Calculated properties

At the r2SCAN level, the (101̄0) facet of CoNiSi₄ (space group R3̄m, rhombohedral) (film 4.4 angstroms in thickness) shows a density of states within about 0.2 eV of the Fermi level of 0.393 states/eV per atom.

According to vdW-DF, α-SnO (space group P4/nmm, tetragonal) (ε_biaxial = -0.75%, strain plane (001)) has a density of states within about 0.4 eV of the Fermi level of 0.036 states/eV per atom.

When NaNbO3 (Pbcm) is measured, the band gap is 3.4 eV (photoconductivity). According to PBE, ilmenite-type NaNbO₃ has a calculated widest gap near the Fermi level of 4.089 eV and a calculated gap between filled and empty levels of 4.089 eV.

According to PBEsol, the (101̄0) facet of TaMo₃N₄ (space group P3̄m1, trigonal) (film 7.4 angstroms in thickness) has a mean distance to the nearest neighbour of 2.112 Å, a distance between the film's outermost nuclei of 6.341 Å and a shortest distance between two atoms of 2.077 Å.

According to PET-OMat-S (machine-learned potential), a neutral Ta vacancy defect in TaNb₂N₃ (space group Amm2, orthorhombic) (supercell size: 30 atoms, reference: pure elements) has a defect formation energy of 2.69 eV.

At the RPBE level, the (112̄0) facet of MgZnSe₂ (space group R3m, rhombohedral) (film 4.1 angstroms in thickness) (remark: doubtful: it includes the strain energy of another functional's geometry) shows a surface energy of 0.21 J/m2.

At the PBE level, the (010) facet of Ba₂LaNbO₆ (space group C2/m, monoclinic) (film 6.1 angstroms in thickness) shows a surface energy of 0.83 J/m2.

At the rSCAN level, a (001) film of CsI (about 12 Å thick) shows an ionization energy of 5.71 eV.